{"compound": "CH3CCH* → CH3CC* + H* on the Al-terminated Al3Ta(110) surface", "method": "RPBE//rev-vdW-DF2", "transition-state energy relative to the adsorbed reactant [eV]": 1.30, "apparent activation barrier, referenced to the gas-phase reactant [eV]": 0.36}
{"compound": "α-AlF3", "system": "W(Al)", "method": "HSE06 hybrid DFT", "zero-phonon line for hole capture in charge state 0 [eV]": 5.57, "lattice reorganization energy λ (h⁺ capture, initial q = 0) [eV]": 1.37, "average vibrational quantum for hole capture by a center of charge 0 [meV]": 84, "lower bound on the Huang–Rhys factor S for hole capture in charge state 0": 16.4, "classical hole capture barrier (q = 0) [eV]": 3.21, "free-to-bound emission peak (radiative hole capture, initial q = 0) [eV]": 4.20}
{"compound": "Ru(0001)-(2×2) with 0.25 ML of O in hcp sites", "system": "Mo atom (bonded to O and 4 Cl, and to O of the surface) of intact adsorbed MoOCl4, coverage = 0.99/nm2", "method": "RPBE ΔSCF on r²SCAN+rVV10 geometries", "remark": "not checked against measurements; at best metastable, as a reacted form is lower; less sure for a transition metal in a compound", "EB(Mo 3d5/2) + φ(adsorbate-free surface) − EB(Mo 3d5/2 of gaseous MoOCl4, site bonded to O and 4 Cl) [eV]": -5.02}
{"compound": "the reaction Ta(HI)NI3* → TaNI3* + HI* on N-terminated ε-TaN(10-11)", "method": "rev-vdW-DF2", "remark": "this method puts whole depositions too far uphill", "ΔrE for separately adsorbed species [eV]": -1.89}
{"compound": "reaction of adsorbed Al(CH3)3I with adsorbed TiI3 to give adsorbed Al(CH3)2I and adsorbed Ti(CH3)I3 on Al-terminated γ-TiAl(110)", "method": "r²SCAN+rVV10//rev-vdW-DF2", "remark": "the same calculation in rev-vdW-DF2 missed its lab check; the saddle is only one stage's, and another may be higher; a lower minimum lies just before the saddle; DFT didn't follow the whole path; the slab's lower magnetic state isn't used; a reactant or product has no intact minimum", "transition-state energy relative to the separately adsorbed reactants [eV]": 0.14}
{"compound": "Cu", "space_group": "Fm-3m", "system": "unsupported (111) film with a thickness of 0.62 nm, made, slab of 3 atomic layers, ordered N adlayer (9 atoms/nm²) on the top surface", "method": "PBEsol on rescaled r²SCAN geometries", "density of states at the Fermi energy per conductor atom [states/(eV atom)]": 0.412}
{"compound": "a-InGaZnO4 at a low density of 5.53 g/cm³", "system": "O atom (neighbours Ga at 1.81 Å (which has 4 O), Zn at 1.95 Å (4 O), In at 2.12 Å (4 O); 4.93 Å from the defect) at an O vacancy holding one H (charge 0; as H on metal; the missing O was bonded to 1 In, 1 Ga and 1 Zn; nearest metals Zn at 1.8 Å, In at 2.4 Å, Ga at 2.8 Å, In at 3.2 Å and Zn at 3.4 Å)", "method": "LAK on r²SCAN geometries", "remark": "a learned potential made the glass; it may ionize in a larger cell; this form is never the stable one in HSE06", "s contribution to the local spin moment in the PAW sphere [electrons]": 0.011, "p component of the local spin magnetization in the PAW sphere [electrons]": 0.075}
{"compound": "hexagonal GaN", "system": "Fe(i), q = +2, S = 2, approx. Cs point group", "method": "DD-PBE0 on HSE06 geometries", "sum of Fe atomic spin populations [electrons]": 3.36, "sum of Ga atomic spin populations [electrons]": 0.06, "sum of N atomic spin populations [electrons]": 0.58}
{"compound": "gas-phase dissociation AlMe(nPr) → AlMe + nPr", "method": "CCSD(T)//ωB97X-D3(BJ)", "remark": "not checked against measurements", "ΔE_diss(0 K) [eV]": 1.62}
{"compound": "an adlayer of SiH on Rh(111)", "system": "1.01 nm² cell", "method": "rev-vdW-DF2", "adlayer formation energy per adsorbate at 15.9/nm², with gaseous SiH4 and H2 as reference states [eV]": -0.91}
{"compound": "gaseous SiHMe3", "system": "name: trimethylsilane", "method": "CCSD(T)//ωB97X-D3(BJ)", "remark": "not checked against measurements", "IP_vert [eV]": 10.90, "adiabatic IE [eV]": 9.71}
{"compound": "the reaction CHCHCHC* → CHCHC* + CH* on Ni/Si-terminated NiSi(010) (axes b < a < c)", "method": "r²SCAN+rVV10//rev-vdW-DF2", "remark": "the same calculation in rev-vdW-DF2 missed its lab check; the surface itself rearranges", "transition-state energy relative to the adsorbed reactant [eV]": 1.88}